First-principles data

Formula & Space group & Method & E$_{form}$ [eV/atom] \\
\hline
ordered PbS$_{0.5}$Se$_{0.5}$ & R$\bar{3}$m & revPBE & -0.65 \\
zinc tin nitride (ZnSnN$_{2}$) & P3m1 & PET-MAD-S 1.6+D3(BJ) (machine-learned potential) & -0.07 \\
MoFeIr$_{2}$B$_{2}$ & Pmn2$_{1}$ & DFT-PBEsol & -0.22 \\
LiCdF$_{3}$ & Pm$\bar{3}$m & DFT (LDA) & -2.22 \\